Formula, Space group, Functional, Cell volume per atom [Å^3/atom]
Co₃Hf₂Y, "P4/mmm, No. 123", DFT (r2SCAN), 16.9
Ag₃PtPd₄, "C2/m, No. 12", DFT (r2SCAN), 15.7